LiUI6 (P-31m, trigonal) | r²SCAN+rVV10 shifted to the HSE06 gap | calculated absorption threshold measured from the band-gap energy 0.14 eV | threshold energy for direct absorption of 10 per micrometer 2.23 eV | linear absorption coefficient (direct transitions, 589 nm) 6.0 per μm | limiting efficiency of a 0.5-micrometre-thick solar cell based on the direct absorption spectrum 24.3 %
Sr2Co(BO3)2 (C2/m, monoclinic) | r²SCAN+U | elastic stiffness C46 9.4 GPa
La2NiSi (Amm2, orthorhombic) | DFT (r2SCAN) | V/N 24 Å^3/atom
BaRu(BO3)2 (R-3c, rhombohedral) | hybrid DFT (HSE06) | calculated min. direct gap 2.10 eV